First-principles data

[r²SCAN] amorphous In-Ga-Zn oxide (In:Ga:Zn = 3:1:1), O atom (bonded to 3 In and 1 Zn; 2.70 Å from the defect) at an O vacancy (charge 0; the missing O was bonded to 3 In; nearest metals In at 1.7 Å, In at 1.9 Å, In at 2.0 Å, In at 3.6 Å and Zn at 3.7 Å) (remark: such values missed their lab check; a learned potential made the glass): C_Q (e²qQ/h) of ¹⁷O = 4.16 MHz, EFG asymmetry parameter η = 0.21
[optB88-vdW//rev-vdW-DF2] the reaction ScCp2Cl* → ScCpCl* + (Cp)* on Al/Sc-terminated Al3Sc(111) precovered with 3.4 CH3CH(CH2)CH3 per nm², 2.03 nm² cell (remark: the same calculation in rev-vdW-DF2 missed its lab check on clean surfaces' barriers; DFT didn't follow the whole path; it binds differently on the clean surface; the clean surface's value is doubtful): change in transition-state energy from the clean surface, with both energies relative to the gas = 3.08 eV
[HSE06 on r2SCAN geometries] amorphous Ga-Zn mixed oxide with a molar Ga-to-Zn ratio of 1:5, O atom (bonded to 4 Zn; 3.10 Å from the defect) at an O vacancy holding two H (charge 0; as two H on metals; the missing O was bonded to 2 Ga and 1 Zn; nearest metals Ga at 1.8 Å, Zn at 2.0 Å, Ga at 2.8 Å, Zn at 3.2 Å and Zn at 3.3 Å) (remark: such values missed their lab check; a learned potential made the glass; includes a lasting rearrangement of the glass; the sign means little, as η is near 1): C_Q (e²qQ/h) of ¹⁷O = -2.89 MHz
[PBEsol] Ru (space group P63/mmc, No. 194), under (11-22)[-1-123] shear, all other stress components relaxed (remark: not checked against measurements; in r2SCAN an instability sets in before the peak): engineering shear strain γ_m corresponding to the stress maximum = 15.2 %